TASK on r²SCAN+rVV10 geometries gives a ferroelectric Pca2_1 ZrO2(001) film sandwiched between Ir(111) electrodes under short-circuit conditions (single-domain film of 8 cation layers, sharp interfaces, fcc Ir electrodes strained to the film lattice, P relative to cubic fluorite) (remark: not checked against measurements; the electrode is strained by up to 6.2%) an electric field across the film thickness (negative when opposing the polarisation) of -1.7 MV/cm.

r²SCAN with half a core hole predicts that an O atom (neighbours Ga at 1.90 Å (which has 4 O), Zn at 1.94 Å (4 O), Zn at 1.98 Å (3 O), Zn at 2.06 Å (4 O); 3.45 Å from the defect) at an O vacancy (charge 0; the missing O was bonded to 4 Zn; nearest metals Zn at 1.5 Å, Zn at 1.8 Å, Zn at 1.9 Å, Zn at 2.8 Å and Zn at 3.3 Å) in non-crystalline In–Ga–Zn oxide with [In]:[Ga]:[Zn] = 1:1:4 (remark: such values missed their lab check; a learned potential made the glass) has an O K-edge NEXAFS onset shift referenced to the same atom without the defect of 0.22 eV and an O K-edge XANES centroid shift (same atom, with defect minus without) of 0.07 eV.

scalar-relativistic ωB97M-V predicts that the isolated neutral N–Zr diatomic system (lowest electronic state found, relative to the separated-atom limit) (remark: not checked against measurements) has an interaction energy at a separation of 0.45 Å of 804.1 eV, an interaction energy at a separation of 0.5 Å of 597.9 eV, an interaction energy at a separation of 0.6 Å of 346.0 eV, an interaction energy at a separation of 0.7 Å of 201.6 eV, an interaction energy at a separation of 0.8 Å of 115.8 eV and an interaction energy at a separation of 0.9 Å of 64.55 eV.

DD-RSH-CAM gives Ti on the Ga site in wurtzite gallium nitride (remark: this method missed its lab check on levels) a no-phonon line energy for hole trapping by the defect in charge state 0 of 3.26 eV, a Franck–Condon relaxation energy on hole trapping by the 0 charge state of 0.72 eV, an average vibrational quantum for hole capture by a center of charge 0 of 82 meV, a S (Huang–Rhys, lower bound) for h⁺ capture at q = 0 of 8.8, a classical barrier for nonradiative hole capture in charge state 0 of 2.21 eV and a vertical emission energy for radiative hole capture by the 0 state of 2.53 eV.

B2GP-PLYP-D3(BJ)//ωB97X-D3(BJ) predicts that the gas-phase dissociation CH2I2 → CHI2 + H (remark: not checked against measurements) has a bond dissociation energy at 0 K of 4.02 eV.

r²SCAN with semicore states predicts that an O atom (bonded to 2 Ga and 2 Zn at 1.84 to 2.44 Å) in non-crystalline In–Ga–Zn oxide with [In]:[Ga]:[Zn] = 1:1:2 (pristine, quenched model 5) (remark: such values missed their lab check; a learned potential made the glass) has a C_Q (e²qQ/h) of ¹⁷O of 2.99 MHz.

transition-state theory on optB88-vdW//r²SCAN+rVV10 predicts that the reaction PH2(tBu) → PH(tBu)* + H* (opening one of the surface's Si-O bonds; PH2(tBu) = (tert-butyl)phosphine) on dried amorphous SiO2, with strained, exposed Si and 1.4 free OH per nm² (1.45 nm² cell, gas at 10 Pa) (remark: r2SCAN+rVV10 missed its lab check on sticking probabilities; one patch of a glass that a learned potential made; the product can fall back, so it assumes a further step that takes 1 s; the slab has a lower form; with estimated vibrations) has a log10 of the net turnover frequency in s⁻¹ at 150 °C, neglecting competing reactions of -6.1, a log10 of the net turnover frequency in s⁻¹ at 250 °C, neglecting competing reactions of -6.3, a log10 of the net turnover frequency in s⁻¹ at 350 °C, neglecting competing reactions of -7.3 and a log10 of the net turnover frequency in s⁻¹ at 450 °C, neglecting competing reactions of -8.1.

r²SCAN ΔSCF predicts that Ta on Si's site in 4H-SiC in P63mc (4H polytype, charge +1, on the Si site with 4 C at 1.88 to 1.89 Å, atom: C with 4 Si at 1.90 to 1.92 Å, 3.1 Å from the defect) (remark: such values missed their lab check) has a C 1s core-level shift relative to the same site in the perfect crystal of 0.58 eV, a ΔE_B(C 1s) relative to the perfect-crystal C site average of 0.61 eV, a C 1s BE shift due to initial-state effects, relative to the same lattice site in the pristine bulk of 0.68 eV and a final-state contribution to the C 1s core-level shift relative to the same site in the perfect crystal of -0.10 eV.

r²SCAN+rVV10 predicts that Mg-substituted polar orthorhombic Hf0.5Zr0.5O2 with Mg on 3.12% of cation sites and 1.56% of the O sites vacant to compensate it ((111) film, -1% biaxial strain, Zr16Hf15MgO63 SQS cell, homogeneous polarization switching with polar and spacer layers interchanged) (remark: this method missed its lab check; real films switch at far lower fields) has an intrinsic coercive field from max. dE/dP along the path, forward switching of 11.3 MV/cm and an intrinsic coercive field from the maximum slope of the switching path, backward of 8.9 MV/cm.

RPBE//rev-vdW-DF2 predicts that CHC adsorbed on O-precovered Mo(110) with 14.3 O atoms per nm² (simulation cell of 1.12 nm² in the surface plane) (remark: the same calculation in rev-vdW-DF2 missed its lab check on clean surfaces; the surface itself rearranges; the layer rearranges into a higher form than its reference, and a lower one may exist; the search may have missed a lower arrangement of the layer) has a formation energy with CH4(g) and H2(g) as reference states of 6.70 eV and an E_ads − E_ads(clean surface), positive if weaker of 4.99 eV.

r²SCAN on r²SCAN+rVV10 geometries gives a surface O atom (bonded to 3 Ti; accepting an H bond from N; 0.1 Å below the adsorbate-free surface's top heavy atom) beside reacted HNMe2 (turned into C2H8N (with H from the slab, with no bond to the surface)) on TiN(111), with a full layer of O in the places of the next N, and H on one O in three (coverage 1.08 per nm²) (remark: an idealized termination; other products may be lower) a ground-state q_Bader(O) of -1.27 e.

r²SCAN+rVV10 with HSE06 band edges gives interstitial Mo in 1T-HfS2 in P-3m1 (in the growth that favours it most, with chemical potentials relative to the elements of 0 eV for Mo) (remark: a lower state may be missing; not checked against measurements) a ΔE_f(q = +3) with the Fermi energy at the VBM of -2.82 eV, a ΔE_f(q = +2) with the Fermi energy at the VBM of -2.01 eV and an energy of defect formation with the Fermi level at the gap centre of -0.16 eV.

r²SCAN+rVV10 predicts that a C atom (bonded to 3 H and C) of intact adsorbed BuSH on clean C54 TiSi2(001) surface (surface coverage 0.64 nm⁻²) (remark: the thin slab distorts; the surface is metastable, as it has a lower form) has a length of the shortest carbon–hydrogen bond of 1.09 Å, a longest C–H bond of 1.11 Å, a carbon–carbon bond length of 1.53 Å and a z − z(top heavy atom of the adsorbate-free surface) of 2.9 Å.

r²SCAN+rVV10 predicts that GaMe3 adsorbed on hydroxylated monoclinic ZrO2(-111), with 4.5 bridging OH per nm² (not dissociated, surface concentration 0.75E14 cm-2) (remark: a bond of the surface opens) has a q_ads (Bader, net) of -0.05 e and a change in vacuum level on adsorption of 0.49 eV.

r²SCAN+rVV10 gives Sc,F-codoped monoclinic ZrO2 (P21/c) with Sc on 12.5% of cation sites and F on 6.25% of anion sites (fully relaxed, single Zr28Sc4O60F4 SQS) an average Bader charge of Sc of 2.14 e, an average Bader charge of Zr of 2.68 e, an average Bader charge of O of -1.34 e and an average Bader charge of F of -0.81 e.

ωB97M-V/SMD//B3LYP-D4 predicts that the second transition state for Sc–O bond cleavage in the Sc2O3 cluster model Sc(OH)F(H2O)-OSc(OH)2(H2O) by HF and H3O⁺ in aqueous solution (3 further explicit waters, etchant at 1 mol/L, its parts already together, a path on which the metal first binds the new group; at this point: Sc-O breaks) has a Wiberg bond index (WBI) for the Sc-O bond to the departing group of 0.06, an intrinsic atomic orbital partial charge on the central scandium atom of 1.49 e and an intrinsic atomic orbital (IAO) charge of the departing oxygen of -0.83 e.

ωB97M-V//ωB97X-D3(BJ) gives the gas-phase electron-impact dissociative ionization e + B(NH2)2 → B(NH2)⁺ + NH2 + 2e (remark: not checked against measurements) a reaction threshold energy from thermochemistry at 0 K of 12.85 eV.

PBEsol on r²SCAN geometries predicts that a PKA on the O sublattice of alumina (corundum phase, site bonded to 4 aluminum atoms, 190-atom box at 0 K, one simulation with 42.8 eV transferred to the atom, knocked about 3° off one of its bonds toward that neighbor, 3° from head-on with a bonded neighbor, 120° from the c direction, initial line of flight missing the aluminum atom 1.9 Å ahead by 0.1 Å) (remark: not checked against measurements) has a trajectory's peak potential energy above that of the defect-free crystal of 29.66 eV.

r²SCAN-D4//ωB97X-D3(BJ) predicts that the pre-reactive complex of the abstraction AlH(CH3)2 + CH3 → Al(CH3)2 + CH4 in the gas phase (doublet state) (remark: not checked against measurements) has a relative enthalpy at 298 K (vs. separated reactants) of -29.9 kJ/mol.

B2GP-PLYP-D3(BJ)//ωB97X-D3(BJ) predicts that the gas-phase dissociative ionization e⁻ + Ta(tBu)F4 → Ta(tBu)F3⁺ (rearranged) + F + 2 e⁻ (remark: not checked against measurements) has a reaction threshold energy from thermochemistry at 0 K of 12.56 eV.

HSE06 on r²SCAN geometries gives an O atom (bonded to 2 Ga and 1 Zn; 3.55 Å from the defect) at an O vacancy holding one H (charge -1; as H on metal; the missing O was bonded to 2 In, 1 Ga and 1 Zn; nearest metals Zn at 1.6 Å, In at 2.0 Å, In at 2.7 Å, Ga at 3.3 Å and Zn at 3.4 Å) in amorphous InGaZnO4 of low density (5.53 g/cm³) (remark: such values missed their lab check; a learned potential made the glass; metals trap two of the electrons, and in HSE06 such forms are almost never as stable as charge +1; includes a lasting rearrangement of the glass) a C_Q (e²qQ/h) of ¹⁷O of 6.12 MHz.

ωB97M-V/SMD//B3LYP-D4 predicts that the transition state in the aqueous cleavage of the Si-O bond of Si(CH3)3-OSi(OH)3 (a cluster model of a silylated oxide or low-k film) by two HF (3 further explicit waters, etchant at 1 mol/L, its parts already together, direct path with no adduct; at this point: Si-F forms, Si-O breaks and 5 H transfers) has a Wiberg bond index (WBI) for the Si-O bond to the departing group of 0.32, an intrinsic atomic orbital partial charge on the central silicon atom of 1.55 e, an intrinsic atomic orbital (IAO) charge of the departing oxygen of -0.95 e and a WBI of the forming Si–F bond of 0.38.

r²SCAN with HSE06 band edges predicts that Al on the Pb site in orthorhombic perovskite lead zirconate in Pbam (on the 4h site with 8 O neighbours at a mean 2.73 Å, elemental reservoirs) (remark: not checked against measurements) has an energy of defect formation with the Fermi level at the gap centre of -2.56 eV and a defect charge state q (E_F at midgap) of 1 e.

RPBE//rev-vdW-DF2 predicts that the PF2O adsorbate on Co(0001) (remark: the same calculation in rev-vdW-DF2 missed its lab check) has a ΔE_form (ref. H2O(g), PH3(g), HF(g), H2(g)) of -1.57 eV.

LAK on r²SCAN geometries gives silicon (space group Fd-3m) substitutionally doped with bismuth to 3.9×10²⁰ atoms/cm³ (0.781 atomic percent) (periodically repeated neutral dopants, lattice constants fixed at the undoped r2SCAN values, no SOC) (remark: not checked against measurements) a n/N_D of 1.

LDA gives aluminum-doped TiO2 anatase (2 Al in place of titanium and 1 vacant oxygen site in 16 formula units) (one quasirandom arrangement, sp. gr. P1, ideal anatase axes labeled so that a ≤ b, monodomain at T = 0 K, cell parameters fixed at zero-stress values) (remark: the same calculation in r2SCAN+rVV10 missed its lab check) an effective dielectric constant along the b axis over a ±1 MV/cm field range of 39.3, a ΔP_b at 1 MV/cm (stiffer polarity) of 3.34 μC/cm², an energy stored per unit volume in a 1 MV/cm field along the stiffer of the ±b directions of 1.67 J/cm³, a b-axis polarisation at 1 MV/cm relative to zero field (softer sense) of 3.43 μC/cm² and a W_st (1 MV/cm, E ∥ b, softer sense) of 1.73 J/cm³.

rev-vdW-DF2//r²SCAN+rVV10 predicts that the reaction N-H* + AlMe2Cl → N-AlMeCl* + CH4 (first ligand exchange) on AlN(10-10) with adsorbed NH2 (one per top Al) and H (one per top N) (0.93 nm² slab cell) (remark: not checked against measurements) has an E_ads before reaction (negative = bound) of -1.58 eV, a net reaction energy including product desorption, from separated reactants to separated products of -2.42 eV, an E_rxn at the most stable site found (separated products vs. separated reactants) of -2.61 eV, a reaction energy to the adsorbed product state, referenced to the separated reactants, before desorption of -2.53 eV and a product desorption energy of 0.11 eV.

r²SCAN on r²SCAN+rVV10 geometries gives intact adsorbed SiHMe3 on clean Ru(0001) (surface coverage 0.99 nm⁻²) (remark: at best metastable, as a reacted form is lower) a work function with the adsorbate present of 4.55 eV.

r²SCAN on r²SCAN+rVV10 geometries predicts that a C atom (bonded to H and 2 C, and to Ru of the surface; one of 4 alike) of intact adsorbed HfCp(NMe2)3 on bare RuAl(110) surface (surface coverage 1.00 nm⁻²) (remark: partly dissociated, with a bond stretched by over 18%; at best metastable, as a reacted form is lower) has a ground-state q_Bader(C) of -0.13 e, a final-state partial charge on C from Bader analysis, including the charge of the core hole of -1.14 e, an increase in the adsorbate's Bader electron population with the core hole (an overestimate of the charge transfer) of 0.88 and a range of initial-state C 1s core-level shifts among like atoms (max − min) of 0.15 eV.

ωB97X-D3(BJ) predicts that the encounter complex of CuI and SiH2Cl2 en route to the oxidative-addition product Cu(SiH2Cl)ClI in the gas phase (singlet spin state) has a S − ΣS(free reactants) at 298 K, 1 bar of -135.7 J/(mol K) and an overall charge on the first reactant's atoms by Hirshfeld (stockholder) partitioning of -0.15 e.

ωB97M-V/C-PCM//B3LYP-D4 predicts that the aqueous cleavage of the Si-Si bond of Si(AsH2)(SiH3)(OH)-SiH3 (a cluster model of silicon with arsenic) by OH⁻ (3 additional explicit H₂O, etchant at 1 mol L⁻¹, associative reaction path) (remark: this method missed its lab check) has a ΔG‡ at 25 °C (maximum rise in G from the reactants or any prior minimum) of 49.5 kJ/mol and a log₁₀(k_TST/s⁻¹) per bond (25 °C, [etchant] = 1 M) of 4.1.

r²SCAN+rVV10 with HSE06 band edges + a polaron self-interaction correction gives Ba on the B site in hexagonal boron nitride (remark: the host's gap may be too narrow; this method missed its lab check) a (0/1-) charge transition level above the VBM of 2.71 eV and a (0/1-) charge transition level below the CBM of 2.80 eV.